Calculated properties

Formula & System & Method & Remark & Molecular adsorption energy, E(surface + molecule) − E(surface) − E(molecule) [eV] \\
\hline
a-SiO$_2$ with a surface OH coverage of 4.1 per nm² & RuO4 adsorbed on a full inhibitor layer of 1,2,4-triazole (bound by triazole + OH* → C2H2N3* + H2O; 3.4 per nm²), 1.45 nm² cell & optB88-vdW//r2SCAN+rVV10 & not checked against measurements; one patch of a glass that a learned potential made; the slab has a lower form & -0.53 \\
pristine (100) surface of TiN & MoO2Cl2 adsorbed on a full inhibitor layer of diethyl sulfide (bound by Et2S → C2H5S* + C2H5*; 2.2 per nm²), less one molecule per cell,, 1.78 nm² cell & r2SCAN+rVV10 & not checked against measurements & -4.53 \\